Calculated properties

LuCo2As2 [I4/mmm]; PBEsol; formation energy -0.69 eV per atom
C14H8Se2 [#61], under an applied pressure of 2 GPa; HSE06+D3; longest distance from Se to its first shell of neighbours 1.872 Å; change in volume -13.21 %
CdCoFe [#156]; SOGGA11; net magnetic moment 1.23 μB per atom
SnBa [#194]; vdW-DF-C09 (remark: doubtful); density of states within about 0.2 eV of the Fermi level 1.166 states/eV per atom; mean Fermi velocity 3.742 10⁵ m/s
Ti5AlC2 [P-6m2]; r²SCAN; density 4.288 g/cm³; mean distance to the nearest neighbour 2.309 Å; lattice constant a 3.037 Å; lattice constant c 14.08 Å; mean distance from the Ti site to its first shell of neighbours 2.556 Å
Ga2AlHf6N3 [#12]; PBEsol; elastic Debye temperature 377.0 K
CuAuCs2Te2 [#12]; PET-OMat-S+D3(BJ) (machine-learned potential); formation energy -0.56 eV per atom
C10H8N2 [P21/c], +3% uniaxial strain along [001], other dimensions held; rSCAN; calculated band gap 3.46 eV